Calculated properties

V2ReRu (Fm-3m), on the lattice of Ta2ReRu; GGA-PBE; lowest optical phonon at the zone centre (negative if imaginary): -49.93 cm⁻¹
TiCu (P6₃/mmc, no. 194); GGA-PBE; lowest optical phonon at the zone centre (negative if imaginary): 122.2 cm⁻¹